| compound | space group | system | functional | result |
|---|---|---|---|---|
| In2PAs | Pmn21 | (110) surface, 8.2 Å film | revTPSS | theoretical direct gap E_g,dir 0.956 eV |
| Ni4Co3Fe | R3m, no. 160 | - | r2SCAN meta-GGA | ΔE_f 0.01 eV per atom |